r2SCAN+rVV10 run on Sr2CaLaIr (P4/mmm), Ni substituting for Ir, 1 in 6 (remark: doubtful: it includes the strain energy of another functional's geometry) finished: energy of substitution = 1.03 eV
PET-OMat-S (machine-learned potential) run on Rh4Ni3Ge (I4/mmm) finished: formation energy = -0.10 eV per atom
DFT (PBEsol) run on AgNiSr3 (P-1, triclinic), neutral silver self-interstitial, supercell size: 30 atoms finished: electronic density of states near the Fermi level (within about 0.4 eV) = 0.821 states/eV per atom
DFT-LDA run on Ge3O4 (Pbam, orthorhombic), (010) facet, 12.5-Å-thick slab finished: calculated electronic band gap = 1.89 eV
HSE06 hybrid DFT run on Ca2SnS4 (Pbam), (100) surface, 7.0 Å film finished: surface energy per unit area = 0.87 J m⁻²
HSE06 hybrid DFT run on TlPO3 (P21/c), (001) surface, 6.0 Å film finished: ionization energy = 7.52 eV
DFT-LDA run on In8Sr (I4/mmm, tetragonal), (100) facet, 4.9-Å-thick slab (remark: doubtful) finished: electronic density of states near the Fermi level (within about 0.2 eV) = 0.881 states/eV per atom
PET-OMat-S (machine-learned potential) run on Zn3HgS3Te (P3m1, trigonal) finished: C44 = 19.87 GPa, Poisson's ratio (Voigt–Reuss–Hill average) = 0.315, longitudinal sound velocity v_l (polycrystalline) = 3.967 km/s, transverse wave speed c_T in a polycrystalline solid = 2.061 km/s, θ_D^el = 237.7 K